Computed values

* Ni$_{2}$YZr in No. 11: DFT-r2SCAN calculated electronic band gap 0.0 eV
* La$_{5}$PdRu$_{2}$ in No. 140: DFT-r2SCAN width of the hyperbolic frequency range 0.00 eV, interband ε$_{2}$ averaged over 800–2500 nm 50
* At$_{3}$Cl$_{3}$Zr$_{2}$ in No. 38: r2SCAN+rVV10 average Bader charge of Zr 1.76 e, average Bader charge of At -0.48 e, average Bader charge of Cl -0.70 e
* Al$_{2}$Br$_{2}$I$_{6}$Mn in No. 12: r2SCAN+U+rVV10 magnetic moment per atom 0.0 μB per atom
* AgGa$_{5}$ in No. 65: DFT-r2SCAN (remark: elastically unstable) elastic stiffness constant C$_{44}$ -13.7 GPa, elastic stiffness constant C$_{55}$ -0.3 GPa, elastic stiffness constant C$_{66}$ -1.2 GPa
* Cl$_{6}$LiMoTl in No. 5: DFT-HSE06 calculated electronic band gap 1.2 eV
* BiO$_{6}$ScSr$_{2}$ in No. 14: r2SCAN with spin–orbit coupling magnitude of the valence-band spin splitting 0.00 meV, k-linear spin-splitting coefficient of the valence band 0.00 eV Å, spin splitting of the conduction band 0.00 meV, conduction-band spin-splitting constant α 0.00 eV Å
* Au$_{2}$In$_{4}$Yb in No. 11: DFT-r2SCAN σ$_{abs}$/V for a small spherical nanoparticle in water at λ = 400–700 nm 12 μm²/μm³, σ$_{abs}$/V for a small spherical nanoparticle in water at λ = 700–1350 nm 4.1 μm²/μm³
* MgPdCm$_{2}$O$_{6}$ in No. 14: DFT-r2SCAN electron effective mass along b 2.0 m0, m$_{e}$* at 9° from the ab-plane normal 3.5 m0, effective mass m$_{n}$* for electrons 9° away from the a axis 3.8 m0
* Ru$_{3}$SiY$_{2}$ in No. 194: DFT-r2SCAN reflectivity for light of wavelength 450 nm 57 %, reflectivity for light of wavelength 550 nm 59 %, reflectivity for light of wavelength 633 nm 58 %, reflectivity for light of wavelength 650 nm 59 %
* CoScZn$_{11}$ in No. 12: DFT-r2SCAN calculated electronic band gap 0.0 eV
* HfNbNiSi2 in C2/m: DFT-r2SCAN E$_{form}$ -0.8 eV atom⁻¹
* O$_{14}$Tl$_{3}$V$_{5}$ in No. 157: r2SCAN shifted to the HSE06 gap long-wavelength refractive index 2.25, ion-clamped dielectric constant 5.07, n at 589 nm 2.39, birefringence Δn at long wavelengths 0.056, 589 nm birefringence 0.127, ν$_{d}$ 10
* CuMnFeS4 in P4122: DFT-r2SCAN elastic stiffness constant C$_{11}$ 143 GPa, elastic stiffness constant C$_{12}$ 49.1 GPa, elastic stiffness constant C$_{13}$ 66.8 GPa, elastic stiffness constant C$_{33}$ 131 GPa, elastic stiffness constant C$_{44}$ 44.5 GPa, elastic stiffness constant C$_{66}$ 32.2 GPa
* MgInVO4 in C2/m: r2SCAN+U shifted to the HSE06 gap direct optical absorption onset E$_{onset}$ at 1 μm⁻¹ 3.10 eV, calculated absorption onset relative to the band gap 0.11 eV, direct optical absorption onset E$_{onset}$ at 10 μm⁻¹ 3.16 eV, direct optical absorption coefficient α at λ = 589 nm 0.00 per μm, maximum theoretical PV efficiency for a 0.5-micrometer-thick absorber (direct absorption only) 2.6 %
* AlNb$_{6}$Rh in No. 200: DFT-r2SCAN shear modulus of elasticity 86.7 GPa, modulus of elasticity 226 GPa, Poisson's ratio σ 0.30, theoretical density 8.30 g/cc, bulk modulus 190 GPa, universal anisotropy index A^U 0.31